At the DFT-PBEsol level, A15 V3Pt in Pm-3n (remark: doubtful) shows an intrinsic resistivity at 300 K of 149.2 uOhm cm.
According to DFT-PBEsol, hexagonal La2O3 in P-3m1 (at 4 GPa) has a volume change of -3.154 %.